{"formula": "Co(tmeda)Cl2 adsorbed on Co/Si-terminated CoSi2(110)", "case": "tmeda: tetramethylethylenediamine", "xc": "RPBE//rev-vdW-DF2", "remark": "the same calculation in rev-vdW-DF2 missed its lab check; some starts fell apart, so it may be short-lived", "E_ads (negative if bound) [eV]": -0.07, "energy of formation from Co(s), CH4(g), NH3(g), HCl(g) and H2(g) [eV]": 6.60}
{"formula": "vitreous GeSe", "case": "reaction Ge-Se + CH3OH → Ge-OCH3 + H-Se of one molecule with one Ge-Se bond, at one 2.36 Å bond picked for a low transition state, with the attacked Ge bonded to 4 Se, and the leaving Se to 2 Ge at an angle of 97° to the bond", "xc": "PBE0-D3(BJ) on r2SCAN+rVV10 geometries", "remark": "a learned potential made the glass; a higher saddle may lie on the way", "calculated transition-state band gap at Γ [eV]": 2.02}
{"formula": "polar orthorhombic (Pca21) ZrO2 with Er on 6.25% of the cation sites and compensating vacancies on 1.56% of the O sites", "case": "(001) film at -2% biaxial strain, one quasi-random Zr30Er2O63 cell, uniform polarization reversal with oxygen crossing the cation planes, through Pbcm", "xc": "r²SCAN", "remark": "the same calculation in r2SCAN+rVV10 missed its lab check; real films switch at far lower fields", "intrinsic Ec from the steepest slope of the path (forward) [MV/cm]": 18.0, "Ec,int from the path's maximum slope, backward direction [MV/cm]": 16.5}
{"formula": "In-Ga-Zn oxide (amorphous, 5:1:6 metal atomic ratio)", "case": "O atom (bonded to 1 In, 1 Ga and 2 Zn; 3.52 Å from the defect) at an O vacancy holding two H (charge +2; as one H on metal and a hydroxyl; the missing O was bonded to 4 Zn; nearest metals Zn at 1.9 Å, Zn at 1.9 Å, Zn at 2.0 Å, Zn at 2.0 Å and Ga at 3.6 Å)", "xc": "LAK on r2SCAN geometries", "remark": "such values missed their lab check; a learned potential made the glass", "C_Q(¹⁷O) [MHz]": 2.68}
{"formula": "α-aluminum oxide", "sg": "R-3c", "case": "pair made of magnesium at the aluminum position and magnesium at the aluminum position, charge -1, spin 1/2, about C1 symmetry, nucleus: O with 4 Al at 1.87 to 2.02 Å, 2.51 Å from the atom with the most spin", "xc": "DD-PBE0 on HSE06 geometries", "remark": "the sign means little, as η is near 1", "¹⁷O quadrupolar coupling constant CQ [MHz]": -1.00}
{"formula": "Q³ α-cristobalite SiO2(101) surface (4.9 SiOH nm⁻²)", "case": "band of the Si-O stretch of OH bonded to Si (mixed with the bend of OH bonded to Si; motion of the slab's own bonds; 6 modes per cell) at the reacting site after the step Hf-O-H* + TiCl4 → Hf-O-TiCl3* + HCl (earlier: HfCl4 binds at O-H and loses Cl as HCl, then H2O replaces the grafted group's Cl with OH, releasing HCl (three times)), 1.6 nm² cell", "xc": "r2SCAN+rVV10", "remark": "such values missed their lab check in r2SCAN+rVV10; the product may have lower forms", "min. harmonic freq. in the band [cm^-1]": 917, "harmonic wavenumber of the highest mode in the band [cm^-1]": 1005, "harmonic vibrational frequency for an electric field normal to the surface [cm^-1]": 953, "harmonic frequency for in-plane polarization [cm^-1]": 942}
{"formula": "bulk crystalline AlF3", "sg": "R-3c", "case": "etch reaction AlF3(s) + H2O(g) → AlF2(OH)(g) + HF(g)", "xc": "r2SCAN+rVV10", "net reaction energy per atom removed [eV]": 3.88}
{"formula": "interstitial O atom in the vicinity of the a-HfO2/a-InGaZnO4 interface", "case": "0.7 Å into the amorphous InGaZnO4 from interface 2, bonded to 1 Hf + 1 In + 1 O at charge +1, bonded to 2 Hf + 1 In at charge -2", "xc": "HSE06", "remark": "one site in one model; a metastable level; the glass itself may hold the carrier; the defect moves or rebonds away from this site; this method missed its lab check", "E(-1/-2) − EV, with EV of amorphous InGaZnO4 [eV]": 2.17, "trap depth below the conduction band of amorphous InGaZnO4, -1/-2 transition [eV]": 0.46, "E(-1/-2) − EV, with EV of amorphous HfO2 [eV]": 1.63, "trap depth below the conduction band of amorphous HfO2, -1/-2 transition [eV]": 3.92}
{"formula": "dysprosia (Dy2O3)", "sg": "Ia-3", "case": "palladium at the dysprosium position, on the 8a site with 6 O neighbours at a mean 2.28 Å", "xc": "r²SCAN", "shortest Pd–O bond length, q = -3 [Å]": 2.08, "distance of the Pd atom from the lattice site, charge -3 [Å]": 1.28}
{"formula": "ordered Hf0.5Zr0.5O2", "sg": "Pc", "case": "sulfur at the oxygen position, on the O site with 2 Hf + 2 Zr neighbours at a mean 2.19 Å, net spin 0 μB at charge +4 and 1 μB at charge +3, in a metastable form at charge +3", "xc": "DD-r2SCAN", "remark": "it has rearranged away from the named sites; one charge is never the lowest (negative U); an unsure charge correction; such values missed their lab check", "vertical emission energy for radiative electron capture at charge state +4 [eV]": 0.96, "vertical photoionization energy for electron emission from charge state +3 [eV]": 6.03}
{"formula": "wurtzite aluminum nitride", "sg": "P6_3mc", "case": "hydrogen at the nitrogen position, neutral, H relaxed off the site, like an interstitial beside a vacancy", "xc": "r2SCAN + T-matrix", "remark": "not checked against measurements", "lowest phonon scattering resonance frequency (sharp or broad) from phase-shift analysis [THz]": 4.8}
{"formula": "a-GaZnO (Ga:Zn = 5:1)", "case": "O atom (bonded to 4 Ga; to 3 Ga without the defect; 3.07 Å from the defect) at an O vacancy (charge 0; the missing O was bonded to 3 Ga and 1 Zn; nearest metals Ga at 1.6 Å, Ga at 1.8 Å, Ga at 2.1 Å, Zn at 2.7 Å and Ga at 3.5 Å)", "xc": "HSE06 on r2SCAN geometries", "remark": "such values missed their lab check; a learned potential made the glass; the sign means little, as η is near 1", "C_Q(¹⁷O) [MHz]": 2.52}